Computed values

| Crystal | Symmetry | System | Theory | Remark | Result | measured |
|---|---|---|---|---|---|---|
| ordered Sn0.5Si0.5O2 | #173 | - | SevenNet-0 (machine-learned potential) | doubtful: the cell and its end members may not have kept one structure | energy of mixing from SiO2 and SnO2 in the P6322 structure -3.183 meV/atom | - |
| Ba2HgSb2(100) surface | #36 | d_slab = 9.7 Å | vdW-DF-cx | doubtful: it includes the strain energy of another functional's geometry | surface energy 0.80 J/m² | - |
| TiVO3 | P1 | Hf substituting for Ti (site 3 of 4), 1 in 8 | DFT (r2SCAN) | not the ground state | lattice constant a 5.088 Å; lattice constant b 5.496 Å; lattice constant c 7.498 Å; mean distance from the doped site to its 6 nearest neighbours 2.079 Å; change in volume per atom 1.630 % | - |
| MgAgZn2Se4 | #121 | neutral antisite silver on the magnesium sublattice (Ag_{Mg}), 32-atom supercell | hybrid DFT (HSE06) | - | density of states within about 0.4 eV of the Fermi level 0.436 states/eV per atom | - |
| TiCoSn(10-10) surface | #194 | d_slab = 11.4 Å | MACE-MPA-0 (machine-learned potential) | - | surface energy 1.82 J/m² | - |
| TiRh | - | (001) film, about 8 Å thick | hybrid DFT (HSE06) | - | computed band gap 0.00 eV | - |
| RhAsSe | #198 | - | hybrid DFT (HSE06) | - | shear modulus (Hill average) 97.98 GPa; Young's modulus (Hill average) 241.6 GPa; elastic constant C11 323.0 GPa; elastic constant C12 64.66 GPa; elastic constant C44 81.33 GPa; Poisson's ratio (Hill average) 0.233 | - |
| TiSnSe4 | #12 | 2D form, thickness 1 layer | rVV10 | - | mean distance to the nearest neighbour 2.632 Å; height between the outermost atoms 3.196 Å; lattice constant a 3.675 Å; lattice constant b 6.688 Å | - |
| chalcopyrite AgGaSe2 | - | - | r2SCAN0 | - | computed widest gap near the Fermi level 2.422 eV; computed gap between filled and empty levels 2.422 eV | band gap 1.8 eV (chalcopyrite, 298 K, direct) |
| InSnBr3(11-20) surface | #161 | d_slab = 8.0 Å | DFT (r2SCAN) | - | computed band gap 2.62 eV | - |
| TaWN2(11-20) surface | #156 | d_slab = 7.5 Å | DFT (PBEsol) | - | work function 3.92 eV | - |
| Mo3CP | #63 | - | HISS | - | volume 12.3 Å³ per atom | - |
| Te4O9 | #148 | hafnium replacing tellurium (Hf_{Te}) (6-fold site), 1/16 substitution | rVV10 | - | substitution energy -5.09 eV | - |
| Ta2CSeTe | P3m1 | Si substituting for C, 1 in 7 | r2SCAN+D3(BJ) | - | density of states within about 0.4 eV of the Fermi level 0.243 states/eV per atom | - |
| Hf2CN | P4/nmm | (100) surface, 8.0 Å film | DFT (PBEsol) | - | density of states within about 0.2 eV of the Fermi level 0.390 states/eV per atom | - |
| Cu3AsS4 | I-42m | O substituting for S, 1 in 16 | DFT (r2SCAN) | doubtful: the average over energy may be far from the value at the Fermi level itself, and can even change the other way | density of states within about 0.4 eV of the Fermi level 0.167 states/eV per atom | - |